formula & space group & method & formation energy from the elements [eV per atom] \\
\hline
HfZrB4 & Pmmm & WC & -1.07 \\
Au2In3Sn & P-4m2 & GGA-PBEsol & -0.24 \\